DFT results

DFT-LDA predicts that tetragonal (P42/nmc) ZrO2 with Gd on 18.8% of the cation sites and compensating vacancies on 4.69% of the O sites (stress-free, one quasi-random Zr26Gd6O61 cell) (remark: not checked against measurements; nearer to cubic than to tetragonal) has a pseudocubic lattice parameter, shortest axis of 5.095 Å, a median of the three pseudocubic lattice parameters of 5.099 Å and a length of the longest pseudocubic cell edge of 5.101 Å.
HSE06-D3(BJ)//r2SCAN+rVV10 predicts that the reaction NH2* + phenol → OPh* + NH3 on a-Si₃N₄ with 4.3 NH₂/nm² and 4.3 NH/nm² (lateral cell area: 1.16 nm²) (remark: r2SCAN+rVV10 missed its lab check on barriers; its edge-sharing tetrahedra may be unusually reactive; one patch of a glass that a learned potential made; the slab has a lower form) has an activation energy Ea referenced to the adsorbed state of 1.25 eV and an apparent activation energy relative to the separated reactants of 0.07 eV.
r2SCAN meta-GGA gives Pd(Mg) in MgO [Fm-3m] (charge-state-specific ground-state geometry) (remark: the supercell may bias an open shell's anisotropy; not checked against measurements) a principal value of the isotropic elastic dipole tensor, P, for q = 0 (positive = expansive) of 6.0 eV.
optB88-vdW//rev-vdW-DF2 predicts that cyclo[C(CH₂CH₃)(SiH)CHCHCHCH]* → EtCp* + SiH* on Si-terminated NiSi₂(111) (remark: not checked against measurements) has an energy change of the surface reaction, each species adsorbed on its own of 0.08 eV.
r2SCAN+rVV10 predicts that one Li atom on free-standing monolayer 1T-HfSe2 with one Se vacancy in the upper face (at the transition state for passing through) has a h above the central plane of the sheet of -0.26 Å, a Bader charge of Li of 0.84 e, a m_Hirshfeld(Li) of 0.00 μ_B, a total magnetization of 1 μ_B, a shortest Li–Se distance d_min of 2.36 Å and a shortest Li–Hf distance d_min of 2.70 Å.
scalar-relativistic r2SCAN predicts that an isolated system of two neutral indium atoms (lowest electronic state found, relative to the separated-atom limit) (remark: not checked against measurements) has an interaction energy ΔE_int at 0.8 Å of 672.0 eV, an interaction energy ΔE_int at 0.9 Å of 424.1 eV, an interaction energy ΔE_int at 1 Å of 275.9 eV, an interaction energy ΔE_int at 1.1 Å of 181.4 eV, an interaction energy ΔE_int at 1.2 Å of 117.0 eV and an interaction energy ΔE_int at 1.3 Å of 75.24 eV.
r2SCAN+rVV10 gives the ligand transfer F* + Sn(acac)2 → acac* + SnF(acac), which hands acac to a top Al atom (originally bonded to 5 F) on (11-20) facet of α-AlF₃ (lateral cell area of 1.39 nm²) (remark: not checked against measurements) a reactant adsorption energy before reaction (negative means binding) of -2.59 eV, a ΔE (separated reactants → separated products) of -1.74 eV, a reaction energy from the separated reactants to the adsorbed products, before desorption of -2.05 eV and a desorption energy of the gaseous reaction product of 0.31 eV.
r2SCAN+rVV10 gives magnesium- and niobium-codoped wurtzite GaN, with 33.3% and 16.7% of cation sites occupied, respectively (cell and ions relaxed to zero stress, one Ga₂₄Mg₁₆Nb₈N₄₈ SQS cell, single ferroelectric domain) (remark: not checked against measurements) an elastic stiffness constant C11 of 259 GPa, an elastic stiffness constant C12 of 121 GPa, an elastic stiffness constant C13 of 100 GPa, an elastic stiffness constant C33 of 200 GPa and an elastic stiffness constant C44 of 73 GPa.
harmonic transition-state theory on optB88-vdW//rev-vdW-DF2 gives the reaction AlHCl2* → AlCl2* + H* on Ir(111) (remark: the same calculation in rev-vdW-DF2 missed its lab check on barriers; a bond is so stretched that an adsorbate may be little more than its pieces) a log10 k_fwd (s⁻¹) at 200 °C of 11.7, a log10 k_fwd (s⁻¹) at 300 °C of 12.0 and a log10 k_fwd (s⁻¹) at 400 °C of 12.2.
PBEsol ΔSCF on r2SCAN geometries gives the Al(Ga)–Hᵢ pair in wurtzite GaN [P6₃mc] (charge +1, atom: N with 1 H at 1.01 Å, 1 Al at 1.90 Å and 2 Ga at 1.96 to 1.97 Å, 1.0 Å from the defect) (remark: such values missed their lab check) a N 1s core-level shift relative to the perfect crystal of 1.11 eV.
PBE0-D3(BJ) on r2SCAN+rVV10 geometries predicts that one Ar atom in phosphosilicate glass (PSG) with P:Si = 1:8 (Si₃₂P₄O₇₄ model) (in the ring of 8 Si, 2 P and 10 O forming one cell's limiting constriction, whose centre lies 2.11 Å from the nearest atom of the undistorted network, shortest contact 2.81 Å for Ar···O) (remark: not checked against measurements; the glass is a bond-switching model) has an energy barrier for permeation from the gas phase to the highest saddle point on the most favourable path through the glass of 1.03 eV and an activation energy for diffusion, from the most stable site to the top of the easiest path through the glass of 1.21 eV.
HSE06 (partly with r2SCAN force constants) + T-matrix and Boltzmann transport gives In on Zn's site in wurtzite ZnO [P63mc] (charge +1, no free-carrier scattering, 1e20 defects/cm³, averaged over directions) (remark: the same calculation in r2SCAN missed its lab check on dopants that give free carriers; the defect's scattering is probably a little low) a phonon thermal conductivity at 200 K of 65.2 W m-1 K-1, a phonon thermal conductivity at 400 K of 30.5 W m-1 K-1 and a phonon thermal conductivity at 600 K of 19.3 W m-1 K-1.